First-principles data

rev-vdW-DF2 predicts that solid W(acac)(OMe)3O (molecular solid, space group: P21/c, formula units per primitive cell: 4) has an average W–O bond length of 1.953 angstrom, a shortest intermolecular d(O···H) of 2.32 angstrom, a shortest intermolecular d(C···H) of 2.69 angstrom, a shortest H···H contact between neighboring molecules of 2.19 angstrom and a shortest intermolecular d(W···C) of 3.92 angstrom.